Calculated properties

Interstitial Ni in alpha-GeTe in R3m was studied in HSE (remark: a lower state may be missing; this method missed its lab check), where its highest stable charge q equals 1 e and its lowest stable net charge equals 0.00 e.
Ga_Te point defect in suspended monolayer 2H-MoTe2 was studied in HSE, where its highest accessible stable charge state q equals 0.00 e and its lower end of the range of stable charges equals -1 e.